Simulation summary

Formula, Symmetry, Functional, DOS near E_F (about ±0.4 eV) [states/eV per atom]
TiMoSe₂Te₂, "P3m1, trigonal", rev-vdW-DF2, 0.510